Relaxed structures from a DFT study of Si on As's site at the As core of the 30° Shockley partial in AlAs (F-43m)

They can include metastable forms and reference structures, such as a clean host or a free molecule. Learned potentials proposed many of the starting structures, and made any amorphous part.

The defect in the dipole's cell (Al288As287Si, charge -1), relaxed in r2SCAN:
576
Lattice="21.4726 -19.6914 0.9582 20.3661 19.6914 -0.876 0 0 16.0645" pbc="T T T"
As 12.512 9.419 -0.378
Al 14.848 10.23 -0.256
Al 28.776 10.256 -0.315
As 17.211 6.135 -0.207
As 24.19 6.135 -0.179
Al 19.537 6.95 -0.174
Al 26.502 6.953 -0.234
As 19.515 9.41 -0.188
As 26.471 9.411 -0.237
Al 21.837 10.228 -0.183
As 14.874 12.693 -0.229
Al 17.207 13.508 -0.154
Al 24.165 13.513 -0.18
Al 17.27 3.675 -0.137
Al 24.259 3.678 -0.122
As 21.846 12.69 -0.147
As 17.267 15.967 -0.065
As 24.219 15.977 -0.101
Al 22.087 0.402 0.024
Al 19.597 16.801 -0.042
Al 15.083 0.406 0.062
Al 26.904 -2.863 0.221
As 12.764 -0.424 0.172
Al 12.944 -2.875 0.286
As 29.341 -6.948 0.381
As 31.693 -3.595 0.368
Al 10.69 -6.139 0.472
Al 31.671 -6.08 0.471
As 10.639 -3.666 0.475
As 8.394 -6.99 0.592
Al 6.18 -2.892 0.695
Al 34.049 -2.818 0.824
As 6.425 -0.424 0.788
Al 4.098 0.41 0.928
As 41.237 -0.427 1.068
Al 38.953 0.414 1.13
As 34.217 -0.374 1.224
As 4.263 2.872 1.2
Al 6.613 3.686 1.254
As 6.66 6.151 1.366
Al 34.546 3.749 1.479
As 34.586 6.198 1.519
Al 9.004 6.937 1.543
As 32.237 3.02 1.633
Al 11.346 10.269 1.605
As 11.392 2.787 1.681
As 13.693 6.12 1.709
Al 29.954 7.008 1.653
As 29.938 9.452 1.67
Al 13.733 3.65 1.786
Al 27.722 3.682 1.825
As 20.708 6.134 1.839
As 27.662 6.142 1.768
Al 16.027 6.944 1.787
Al 23.025 6.948 1.829
As 16.017 9.408 1.764
As 22.992 9.404 1.82
Al 18.347 10.226 1.817
Al 25.307 10.217 1.78
As 25.295 12.671 1.817
As 30.08 -0.429 1.914
As 18.462 2.861 1.885
As 25.418 2.858 1.892
Al 20.777 3.677 1.898
As 18.364 12.688 1.853
Al 20.689 13.51 1.868
Al 23.065 16.81 1.92
As 16.33 -0.422 2.04
As 23.253 -0.422 2.044
Al 18.62 0.407 2.023
Al 25.558 0.402 2.005
As 20.743 15.971 1.951
As 18.753 -16.815 2.208
Al 21.069 -15.985 2.17
As 21.141 -13.524 2.246
As 21.078 -3.692 2.184
Al 16.434 -2.877 2.192
Al 23.395 -2.876 2.183
Al 11.665 0.384 2.243
Al 16.527 -12.689 2.308
Al 23.464 -12.702 2.255
As 16.531 -10.234 2.336
As 23.489 -10.242 2.281
Al 18.844 -9.421 2.287
Al 25.818 -9.429 2.326
As 18.821 -6.963 2.272
As 25.81 -6.968 2.295
Al 14.182 -6.17 2.333
Al 21.137 -6.149 2.252
As 14.139 -3.716 2.266
As 28.097 -3.689 2.269
Al 30.42 -2.831 2.304
Al 32.214 0.668 2.298
Al 11.895 -9.457 2.429
As 11.883 -7.014 2.424
Al 28.139 -6.147 2.365
As 30.496 -10.274 2.464
As 32.839 -6.943 2.511
Al 7.238 -6.212 2.623
Al 9.545 -3.017 2.605
Al 35.183 -6.157 2.727
As 7.233 -3.767 2.703
As 35.239 -3.696 2.815
Al 37.594 -2.886 2.912
As 2.861 -0.413 2.905
Al 7.364 0.431 2.926
Al 0.564 0.418 2.993
As 37.815 -0.432 3.123
As 9.543 -0.608 3.232
Al 35.515 0.369 3.221
As 7.778 2.856 3.285
As 35.666 2.85 3.444
Al 33.427 7.018 3.54
Al 10.164 3.603 3.614
As 10.172 6.086 3.59
As 12.511 9.419 3.637
Al 31.144 3.828 3.673
As 31.102 6.263 3.66
Al 12.505 6.941 3.69
Al 28.774 10.23 3.698
As 14.963 2.857 3.824
As 28.889 2.861 3.822
As 17.216 6.14 3.808
As 24.187 6.132 3.837
Al 19.54 6.951 3.841
Al 26.499 6.952 3.78
As 19.514 9.408 3.827
As 26.465 9.406 3.779
Al 14.847 10.234 3.76
Al 21.835 10.224 3.833
As 14.87 12.701 3.788
Al 24.152 13.5 3.838
As 21.942 2.855 3.918
Al 17.282 3.684 3.875
Al 24.251 3.674 3.892
As 21.837 12.682 3.868
Al 17.206 13.513 3.865
As 24.174 15.958 3.914
As 26.693 -0.421 4.042
Al 22.073 0.399 4.035
Al 28.995 0.383 3.96
As 17.266 15.974 3.96
Al 19.602 16.808 3.977
As 12.991 -0.462 4.142
As 19.765 -0.416 4.059
Al 15.235 0.413 4.053
As 22.227 -16.812 4.165
Al 17.6 -15.997 4.232
Al 24.561 -15.986 4.169
As 17.591 -3.689 4.214
As 24.577 -3.696 4.211
Al 19.9 -2.871 4.178
Al 26.898 -2.868 4.245
As 17.67 -13.532 4.3
As 24.629 -13.524 4.258
Al 19.984 -12.708 4.263
Al 26.965 -12.714 4.327
As 20.003 -10.246 4.29
As 26.996 -10.246 4.346
Al 22.323 -9.428 4.288
As 15.34 -6.964 4.344
As 22.308 -6.969 4.266
Al 24.631 -6.153 4.29
Al 17.651 -6.146 4.278
Al 13.015 -2.926 4.294
As 13.052 -10.223 4.442
Al 15.366 -9.419 4.352
Al 29.331 -9.427 4.45
As 29.343 -6.948 4.397
As 31.703 -3.589 4.38
Al 10.747 -6.309 4.478
Al 31.673 -6.079 4.486
As 10.777 -3.898 4.485
As 8.403 -7.019 4.606
Al 6.109 -2.899 4.724
Al 34.081 -2.852 4.828
As 6.155 -0.427 4.861
Al 32.277 0.667 4.888
Al 3.917 0.441 4.969
As 41.25 -0.418 5.086
Al 38.942 0.409 5.162
As 4.238 2.886 5.223
As 34.413 -0.444 5.261
Al 6.602 3.681 5.29
As 6.654 6.145 5.39
Al 34.566 3.753 5.471
As 34.594 6.2 5.519
Al 9 6.932 5.568
Al 11.344 10.265 5.623
As 11.437 2.817 5.679
As 32.278 2.998 5.651
As 13.704 6.138 5.722
Al 29.95 7.019 5.688
As 29.937 9.461 5.7
As 9.595 -0.616 5.767
Al 13.759 3.676 5.797
Al 27.714 3.687 5.815
As 27.659 6.147 5.782
Al 23.025 6.948 5.846
Al 16.035 6.952 5.802
As 16.021 9.414 5.778
As 22.994 9.405 5.837
Al 18.35 10.227 5.833
Al 25.31 10.22 5.798
As 25.301 12.676 5.83
As 18.458 2.861 5.906
As 25.412 2.859 5.903
Al 20.775 3.676 5.918
As 20.707 6.133 5.857
As 18.367 12.687 5.868
Al 20.69 13.509 5.887
Al 23.064 16.804 5.95
As 30.273 -0.363 5.96
Al 25.53 0.402 6.028
As 20.743 15.968 5.97
As 16.307 -0.414 6.116
As 23.235 -0.425 6.056
Al 11.786 0.399 6.072
Al 18.61 0.408 6.067
As 18.749 -16.818 6.225
Al 21.069 -15.989 6.186
As 21.076 -3.694 6.196
Al 16.436 -2.872 6.224
Al 23.391 -2.878 6.199
As 21.141 -13.527 6.263
Al 16.532 -12.687 6.32
Al 23.466 -12.707 6.271
As 16.533 -10.233 6.346
As 23.492 -10.244 6.298
Al 18.845 -9.421 6.301
Al 25.821 -9.425 6.342
As 18.821 -6.964 6.283
As 25.819 -6.961 6.312
Al 21.136 -6.15 6.266
As 14.14 -3.706 6.324
As 28.121 -3.667 6.283
Al 30.45 -2.794 6.317
Al 14.181 -6.164 6.366
Al 28.149 -6.132 6.38
Al 9.569 -3.017 6.415
As 30.494 -10.279 6.483
Al 11.895 -9.449 6.482
As 11.881 -7.003 6.512
As 32.836 -6.946 6.528
Al 7.244 -6.203 6.627
As 7.255 -3.753 6.685
Al 35.179 -6.158 6.752
Al 7.497 0.409 6.755
As 35.226 -3.696 6.855
Al 37.578 -2.878 6.934
As 2.843 -0.423 6.982
Al 0.557 0.419 7.038
As 37.766 -0.418 7.162
Al 35.466 0.437 7.298
As 7.819 2.822 7.286
As 35.662 2.897 7.471
Al 10.191 3.586 7.628
As 10.18 6.074 7.606
Al 33.433 6.979 7.551
Al 31.119 3.755 7.665
As 31.111 6.204 7.666
Al 12.508 6.938 7.709
As 12.511 9.416 7.654
Al 28.777 10.259 7.717
As 14.941 2.856 7.846
As 28.851 2.881 7.829
As 17.21 6.134 7.826
Al 26.502 6.955 7.798
As 19.515 9.409 7.844
As 26.472 9.414 7.796
Al 14.847 10.228 7.777
Al 21.837 10.228 7.849
As 14.873 12.692 7.803
Al 29.023 0.432 7.912
As 21.951 2.858 7.935
Al 17.271 3.674 7.895
Al 24.26 3.679 7.91
As 24.191 6.137 7.854
Al 19.536 6.949 7.858
As 21.847 12.689 7.885
Al 17.206 13.507 7.878
Al 24.166 13.513 7.856
As 24.218 15.976 7.93
As 26.721 -0.413 8.031
As 17.266 15.966 7.967
Al 19.596 16.801 7.991
As 19.794 -0.42 8.071
Al 15.077 0.406 8.091
Al 22.089 0.403 8.055
As 22.223 -16.81 8.185
Al 24.556 -15.985 8.197
As 17.605 -3.698 8.23
As 24.58 -3.691 8.226
Al 19.91 -2.875 8.196
As 12.745 -0.425 8.208
Al 17.606 -15.986 8.252
As 17.669 -13.522 8.317
As 24.627 -13.523 8.281
Al 19.984 -12.703 8.279
Al 26.962 -12.712 8.347
As 20.002 -10.242 8.307
Al 22.323 -9.425 8.302
As 22.308 -6.965 8.281
Al 17.658 -6.154 8.293
Al 24.632 -6.15 8.304
Al 12.952 -2.88 8.316
Al 26.904 -2.862 8.253
As 26.994 -10.245 8.362
Al 15.372 -9.432 8.367
As 15.352 -6.979 8.358
As 29.341 -6.949 8.413
As 31.692 -3.596 8.4
As 13.068 -10.269 8.453
Al 29.329 -9.426 8.466
Al 10.691 -6.14 8.505
Al 31.67 -6.081 8.503
As 10.643 -3.657 8.52
As 8.394 -6.984 8.627
Al 6.179 -2.895 8.745
As 6.421 -0.429 8.831
Al 34.048 -2.818 8.857
Al 4.088 0.41 8.96
As 41.233 -0.428 9.099
Al 38.95 0.414 9.162
As 4.265 2.87 9.232
As 34.216 -0.375 9.257
Al 6.62 3.667 9.3
As 6.663 6.137 9.394
Al 34.546 3.749 9.512
As 34.585 6.198 9.552
Al 9.005 6.934 9.58
Al 11.345 10.268 9.638
As 11.396 2.784 9.721
As 32.237 3.02 9.665
As 13.694 6.12 9.743
Al 29.953 7.009 9.684
As 29.937 9.453 9.702
Al 13.734 3.65 9.826
As 27.662 6.142 9.799
Al 16.027 6.944 9.821
As 16.018 9.408 9.796
Al 18.347 10.226 9.85
Al 25.308 10.22 9.813
As 30.081 -0.429 9.947
As 18.462 2.862 9.918
As 25.418 2.858 9.924
Al 20.777 3.677 9.93
Al 27.722 3.682 9.857
As 20.709 6.134 9.871
Al 23.025 6.949 9.861
As 22.993 9.405 9.853
As 18.364 12.688 9.885
As 25.298 12.673 9.851
Al 20.689 13.51 9.901
Al 18.618 0.408 10.05
Al 25.558 0.402 10.037
As 20.743 15.971 9.983
Al 23.066 16.809 9.956
As 16.327 -0.421 10.066
As 23.252 -0.421 10.076
As 18.753 -16.815 10.24
Al 21.069 -15.985 10.203
As 21.078 -3.691 10.218
Al 16.43 -2.876 10.223
Al 23.394 -2.875 10.216
As 21.14 -13.524 10.279
Al 16.527 -12.689 10.341
Al 23.463 -12.702 10.288
As 23.489 -10.242 10.314
Al 18.843 -9.42 10.32
As 18.82 -6.963 10.306
As 25.81 -6.969 10.328
Al 21.137 -6.149 10.285
As 14.135 -3.712 10.303
As 28.097 -3.689 10.301
Al 30.42 -2.831 10.336
Al 11.63 0.373 10.296
Al 32.214 0.668 10.331
As 16.53 -10.233 10.37
Al 25.818 -9.43 10.359
Al 14.181 -6.166 10.364
Al 28.139 -6.147 10.397
As 30.496 -10.277 10.496
Al 11.895 -9.458 10.457
As 11.884 -7.016 10.453
As 32.838 -6.944 10.543
Al 7.241 -6.202 10.662
As 7.241 -3.76 10.744
Al 9.547 -2.975 10.66
Al 35.183 -6.157 10.759
As 35.239 -3.697 10.847
Al 37.594 -2.886 10.944
As 2.856 -0.415 10.935
Al 0.561 0.418 11.022
Al 7.397 0.413 10.972
As 37.815 -0.432 11.155
As 9.558 -0.598 11.305
Al 35.515 0.37 11.254
As 7.784 2.849 11.325
As 35.665 2.851 11.477
As 10.173 6.087 11.623
Al 33.426 7.02 11.572
Al 10.171 3.601 11.66
Al 31.144 3.829 11.705
As 31.101 6.263 11.692
Al 12.505 6.943 11.725
As 12.512 9.421 11.669
Al 28.773 10.232 11.73
As 17.218 6.142 11.841
Al 26.498 6.952 11.812
As 26.465 9.405 11.811
Al 14.848 10.236 11.793
As 14.871 12.702 11.82
As 14.967 2.86 11.859
As 28.888 2.861 11.854
Al 17.282 3.685 11.907
Al 24.25 3.673 11.924
As 24.187 6.131 11.869
Al 19.541 6.952 11.873
As 19.515 9.409 11.859
Al 21.835 10.225 11.865
As 21.837 12.682 11.9
Al 17.206 13.514 11.897
Al 24.152 13.503 11.872
As 24.179 15.959 11.947
Al 28.994 0.383 11.992
As 21.941 2.855 11.95
As 17.267 15.975 11.992
Al 19.604 16.808 12.009
As 19.761 -0.415 12.089
As 26.692 -0.421 12.075
Al 15.232 0.412 12.082
Al 22.07 0.399 12.067
As 22.227 -16.812 12.196
Al 24.562 -15.988 12.204
As 17.587 -3.687 12.246
As 24.576 -3.696 12.244
Al 19.896 -2.87 12.21
As 13 -0.452 12.173
Al 17.6 -15.996 12.264
As 17.669 -13.531 12.333
As 24.63 -13.525 12.289
Al 19.984 -12.707 12.296
As 20.002 -10.246 12.323
Al 22.322 -9.428 12.32
As 22.308 -6.969 12.299
Al 24.631 -6.153 12.322
Al 17.648 -6.144 12.31
Al 12.993 -2.912 12.328
Al 26.898 -2.868 12.277
Al 26.968 -12.72 12.357
As 26.997 -10.249 12.375
Al 15.364 -9.416 12.384
As 15.337 -6.961 12.377
As 29.344 -6.949 12.429
As 31.703 -3.589 12.412
As 13.051 -10.221 12.473
Al 29.331 -9.428 12.482
Al 10.747 -6.303 12.507
Al 31.673 -6.079 12.518
As 10.771 -3.906 12.521
As 8.404 -7.02 12.641
Al 6.116 -2.885 12.77
Al 34.081 -2.851 12.861
As 6.153 -0.42 12.898
Al 32.278 0.668 12.92
Al 3.923 0.438 12.996
As 41.252 -0.418 13.119
Al 38.944 0.409 13.194
As 34.413 -0.444 13.294
As 4.238 2.885 13.255
Al 6.604 3.677 13.329
As 6.654 6.145 13.42
Al 34.566 3.754 13.503
As 34.593 6.201 13.552
Al 9.001 6.933 13.6
As 11.451 2.823 13.709
As 32.278 2.999 13.684
Al 29.949 7.019 13.72
As 29.936 9.46 13.732
Al 11.345 10.267 13.655
Si 9.588 -0.606 13.794
Al 13.756 3.684 13.828
Al 27.714 3.687 13.847
As 13.711 6.147 13.754
As 27.658 6.146 13.814
Al 16.039 6.959 13.834
As 16.024 9.419 13.81
Al 25.306 10.215 13.83
As 18.458 2.861 13.938
As 25.412 2.859 13.935
As 20.707 6.132 13.889
Al 23.024 6.946 13.878
As 22.991 9.402 13.869
Al 18.352 10.23 13.865
As 18.368 12.689 13.9
As 25.295 12.667 13.862
Al 20.691 13.511 13.918
As 30.273 -0.363 13.992
Al 20.774 3.675 13.95
As 20.745 15.97 14.003
Al 23.067 16.805 13.98
As 16.309 -0.413 14.148
As 23.233 -0.425 14.088
Al 11.733 0.376 14.101
Al 18.608 0.408 14.1
Al 25.528 0.402 14.06
Al 21.07 -15.99 14.217
As 21.074 -3.693 14.227
Al 23.389 -2.878 14.231
As 18.75 -16.818 14.256
As 21.142 -13.527 14.294
Al 23.468 -12.708 14.303
As 23.493 -10.244 14.329
Al 18.844 -9.419 14.333
As 18.82 -6.963 14.315
As 25.819 -6.962 14.343
Al 21.135 -6.149 14.297
As 28.121 -3.667 14.315
Al 16.428 -2.869 14.257
Al 30.45 -2.794 14.349
Al 16.532 -12.686 14.352
As 16.531 -10.232 14.378
Al 25.822 -9.426 14.372
Al 14.175 -6.157 14.398
Al 28.149 -6.133 14.412
As 14.132 -3.701 14.355
Al 9.557 -2.946 14.438
As 30.495 -10.277 14.514
Al 11.894 -9.447 14.515
As 11.879 -7.004 14.544
As 32.836 -6.944 14.56
Al 7.236 -6.205 14.66
As 7.257 -3.771 14.72
Al 35.179 -6.157 14.784
Al 7.574 0.396 14.779
As 35.227 -3.696 14.887
Al 37.579 -2.877 14.966
As 2.848 -0.422 15.015
Al 0.562 0.418 15.071
As 37.768 -0.418 15.195
Al 35.467 0.437 15.33
As 7.804 2.833 15.33
As 35.662 2.897 15.503
Al 10.176 3.586 15.637
As 10.181 6.077 15.638
Al 33.432 6.981 15.584
Al 31.119 3.756 15.697
As 31.111 6.205 15.699
Al 12.508 6.941 15.738
Al 29.022 0.432 15.944
As 14.943 2.858 15.875
As 28.851 2.881 15.861
As 21.95 2.858 15.968
As 19.792 -0.42 16.105
As 26.72 -0.413 16.063
As 22.223 -16.811 16.217
Al 24.556 -15.986 16.226
Al 19.908 -2.875 16.228
Al 17.607 -15.986 16.283
As 17.67 -13.522 16.349
As 24.628 -13.523 16.313
Al 19.985 -12.703 16.311
As 20.002 -10.242 16.338
Al 22.323 -9.425 16.334
As 22.308 -6.965 16.313
Al 17.657 -6.153 16.326
Al 24.632 -6.151 16.336
As 17.604 -3.697 16.26
As 24.58 -3.691 16.257
Al 26.963 -12.71 16.375
As 26.994 -10.243 16.393
Al 15.371 -9.431 16.399
As 15.35 -6.978 16.388
As 13.067 -10.266 16.487
Al 29.33 -9.425 16.497
